Simulation summary

amorphous In-Ga-Zn oxide (In:Ga:Zn = 3:2:1), Ga atom (bonded to 4 O; to 5 O without the defect; 2.38 Å from the defect) at an O vacancy with two H 2.1 and 4.1 Å away (charge +2; as one H on metal and a hydroxyl; the missing O was bonded to 1 In and 2 Ga; the metals nearest to the vacant site are Ga at 2.4 Å, In at 2.5 Å, Ga at 2.6 Å, In at 3.2 Å and In at 3.3 Å) by DFT-r2SCAN (remark: not checked against measurements; a learned potential made the glass; without the cell's charged background, about 0.2 eV higher per unit of positive charge; with the core hole its sign may differ) -> initial-state contribution to the Ga 1s binding energy shift from the average over Ga atoms in the defect-free film 0.28 eV, ΔEB(Ga 1s, initial state) with respect to the same site in the defect-free cell 0.29 eV
amorphous 1:3:6 indium-gallium-zinc oxide, Ga atom (bonded to 4 O; 3.82 Å from the defect) at interstitial H (charge -1; as H on metal; nearest metals Zn at 1.6 Å, Zn at 1.8 Å, Zn at 2.6 Å, Ga at 2.9 Å and Ga at 3.4 Å) by DFT-r2SCAN (remark: not checked against measurements; a learned potential made the glass; usually not the lowest form at this charge; includes a lasting rearrangement of the glass; without the cell's charged background, about 0.2 eV higher per unit of positive charge; with the core hole its sign may differ) -> initial-state contribution to the Ga 1s binding energy shift from the average over Ga atoms in the defect-free film -0.04 eV, ΔEB(Ga 1s, initial state) with respect to the same site in the defect-free cell -0.12 eV
amorphous 1:4:1 indium-gallium-zinc oxide, Ga atom (neighbours O at 1.83, 1.85, 1.85, 2.01 and 2.17 Å; nearest metal Ga at 2.93 Å), defect-free, quenched sample 7 by DFT-r2SCAN (remark: not checked against measurements; a learned potential made the glass) -> initial-state contribution to the Ga 1s binding energy shift from the average over Ga atoms in the defect-free film -0.13 eV
amorphous Ga-Zn oxide (Ga:Zn = 5:1), Ga atom (bonded to 5 O; 3.43 Å from the defect) at interstitial H (charge +1; as a hydroxyl; nearest metals Ga at 2.3 Å, Ga at 2.8 Å, Ga at 2.9 Å, Zn at 2.9 Å and Ga at 3.1 Å) by DFT-r2SCAN (remark: not checked against measurements; a learned potential made the glass; without the cell's charged background, about 0.2 eV higher per unit of positive charge; with the core hole its sign may differ) -> initial-state contribution to the Ga 1s binding energy shift from the average over Ga atoms in the defect-free film 0.46 eV, ΔEB(Ga 1s, initial state) with respect to the same site in the defect-free cell 0.03 eV
amorphous InGaO_x (In/Ga = 1/2), Ga atom (bonded to 5 O; 3.87 Å from the defect) at an O vacancy with one H 2.3 Å away (charge -1; as H on metal; the missing O was bonded to 1 In and 3 Ga; the metals nearest to the vacant site are Ga at 1.6 Å, Ga at 1.7 Å, Ga at 2.3 Å, In at 2.7 Å and Ga at 3.3 Å) by DFT-r2SCAN (remark: not checked against measurements; a learned potential made the glass; metals trap two of the electrons, and in HSE06 such forms are almost never as stable as charge +1; without the cell's charged background, about 0.2 eV higher per unit of positive charge; with the core hole its sign may differ) -> initial-state contribution to the Ga 1s binding energy shift from the average over Ga atoms in the defect-free film -0.43 eV, ΔEB(Ga 1s, initial state) with respect to the same site in the defect-free cell -0.30 eV
amorphous In-Ga oxide (In:Ga = 1:5), Ga atom (bonded to 4 O; 4.00 Å from the defect) at an O vacancy with one H 2.8 Å away (charge -1; as H on metal; the missing O was bonded to 3 Ga; the metals nearest to the vacant site are Ga at 1.5 Å, Ga at 1.7 Å, Ga at 2.2 Å, Ga at 3.2 Å and Ga at 3.3 Å) by DFT-r2SCAN (remark: not checked against measurements; a learned potential made the glass; metals trap two of the electrons, and in HSE06 such forms are almost never as stable as charge +1; without the cell's charged background, about 0.2 eV higher per unit of positive charge; with the core hole its sign may differ) -> initial-state contribution to the Ga 1s binding energy shift from the average over Ga atoms in the defect-free film 0.11 eV, ΔEB(Ga 1s, initial state) with respect to the same site in the defect-free cell 0.05 eV
amorphous form of Ga2O3, Ga atom (bonded to 4 O; 3.63 Å from the defect) at interstitial H (charge +1; as a hydroxyl; nearest metals Ga at 2.3 Å, Ga at 2.4 Å, Ga at 2.4 Å, Ga at 2.5 Å and Ga at 2.9 Å) by DFT-r2SCAN (remark: not checked against measurements; a learned potential made the glass; without the cell's charged background, about 0.2 eV higher per unit of positive charge; with the core hole its sign may differ) -> initial-state contribution to the Ga 1s binding energy shift from the average over Ga atoms in the defect-free film 0.02 eV, ΔEB(Ga 1s, initial state) with respect to the same site in the defect-free cell 0.14 eV
amorphous Ga-Zn oxide (Ga:Zn = 1:1), Ga atom (bonded to 4 O; 2.89 Å from the defect) at an O vacancy (charge +2; the missing O was bonded to 2 Ga and 1 Zn; nearest metals Zn at 1.5 Å, Ga at 2.1 Å, Ga at 2.9 Å, Zn at 3.1 Å and Ga at 3.3 Å) by DFT-r2SCAN (remark: not checked against measurements; a learned potential made the glass; includes a lasting rearrangement of the glass; without the cell's charged background, about 0.2 eV higher per unit of positive charge; with the core hole its sign may differ) -> initial-state contribution to the Ga 1s binding energy shift from the average over Ga atoms in the defect-free film 0.16 eV, ΔEB(Ga 1s, initial state) with respect to the same site in the defect-free cell 0.37 eV
amorphous In-Ga oxide (In:Ga = 2:1), Ga atom (bonded to 4 O; 2.81 Å from the defect) at interstitial H (charge -1; as a hydroxyl; nearest metals In at 2.6 Å, In at 2.8 Å, In at 2.8 Å, In at 2.8 Å and Ga at 2.8 Å) by DFT-r2SCAN (remark: not checked against measurements; a learned potential made the glass; metals trap two of the electrons, and in HSE06 such forms are almost never as stable as charge +1; includes a lasting rearrangement of the glass; without the cell's charged background, about 0.2 eV higher per unit of positive charge; with the core hole its sign may differ) -> initial-state contribution to the Ga 1s binding energy shift from the average over Ga atoms in the defect-free film -0.18 eV, ΔEB(Ga 1s, initial state) with respect to the same site in the defect-free cell 0.18 eV
amorphous InGaO_x (In/Ga = 1/1), Ga atom (bonded to 4 O; to 5 O without the defect; 3.95 Å from the defect) at an O vacancy with one H 2.1 Å away (charge -1; as H on metal; the missing O was bonded to 2 In and 1 Ga; the metals nearest to the vacant site are Ga at 1.6 Å, In at 2.0 Å, In at 2.2 Å, In at 3.7 Å and Ga at 3.7 Å) by DFT-r2SCAN (remark: not checked against measurements; a learned potential made the glass; it may ionize in a larger cell; metals trap two of the electrons, and in HSE06 such forms are almost never as stable as charge +1; without the cell's charged background, about 0.2 eV higher per unit of positive charge; with the core hole its sign may differ) -> initial-state contribution to the Ga 1s binding energy shift from the average over Ga atoms in the defect-free film 0.06 eV, ΔEB(Ga 1s, initial state) with respect to the same site in the defect-free cell -0.04 eV
low-density amorphous InGaZnO4 (5.24 g/cm³), Ga atom (bonded to 4 O; 3.44 Å from the defect) at interstitial H (charge -1; as a hydroxyl; nearest metals Zn at 2.6 Å, In at 2.7 Å, Ga at 3.4 Å, Ga at 3.5 Å and Zn at 3.6 Å) by DFT-r2SCAN (remark: not checked against measurements; a learned potential made the glass; metals trap two of the electrons, and in HSE06 such forms are almost never as stable as charge +1; includes a lasting rearrangement of the glass; without the cell's charged background, about 0.2 eV higher per unit of positive charge; with the core hole its sign may differ) -> initial-state contribution to the Ga 1s binding energy shift from the average over Ga atoms in the defect-free film 0.26 eV, ΔEB(Ga 1s, initial state) with respect to the same site in the defect-free cell 0.16 eV
amorphous GaZnO_x (Ga/Zn = 2/1), Ga atom (neighbours O at 1.86, 1.88 and 1.94 Å; H at 1.56 Å; nearest metal Ga at 3.13 Å; 1.56 Å from the defect) at an O vacancy holding one H (charge -1; as H on metal; the missing O was bonded to 3 Ga; nearest metals Ga at 1.5 Å, Ga at 1.7 Å, Ga at 2.1 Å, Zn at 3.6 Å and Ga at 3.6 Å) by DFT-r2SCAN (remark: not checked against measurements; a learned potential made the glass; metals trap two of the electrons; without the cell's charged background, about 0.2 eV higher per unit of positive charge; with the core hole its sign may differ) -> initial-state contribution to the Ga 1s binding energy shift from the average over Ga atoms in the defect-free film 0.06 eV, ΔEB(Ga 1s, initial state) with respect to the same site in the defect-free cell -0.07 eV